According to PBEsol, Cd$_{4}$PbS$_{5}$ (space group #139) (lattice fixed to that of PbCd$_{4}$Se$_{5}$) has a calculated band-gap energy of 0.00 eV. At the MS2 level, zincblende Sn$_{0.5}$Ge$_{0.5}$ (remark: doubtful: it includes the strain energy of another functional's geometry) shows a total-energy difference E − E_Amm2 of -89.08 meV per atom.